Computed values

reaction Hf(CH3)(Cp)* → Hf(CH3)* + (Cp)* on Hf/N-terminated HfN(100); harmonic transition-state theory on r2SCAN+rVV10//rev-vdW-DF2 (remark: the same calculation in rev-vdW-DF2 missed its lab check on barriers; DFT didn't follow the whole path); log10 of the forward rate constant in s⁻¹ (200 °C): -3.9; log10 of the forward rate constant in s⁻¹ (300 °C): -1.0; log10 of the forward rate constant in s⁻¹ (400 °C): 1.0; log10 of the backward rate constant in s⁻¹ (300 °C, per site at unit coverages): 8.5